Calculated properties

Q: What does ωB97X-D3(BJ) give for the gas-phase reaction MoOCl4 + C6H5OH → Mo(OC6H5)(OH)Cl4 (second reactant: a molecular model of a phenolic hydroxyl; surface modeled: an oxidised carbon mask, or a resist)?
A: The r(H···O) in the product (cleaved bond) is 4.14 Å.